Simulation summary

one Ru adatom on the Cu(110) surface biaxially compressed by 3% was studied in r2SCAN+rVV10 (remark: this method missed its lab check on metal adatoms; one such structure, met by chance), where its adsorption energy from the free atom, once it has entered or rearranged the surface equals -4.601 eV.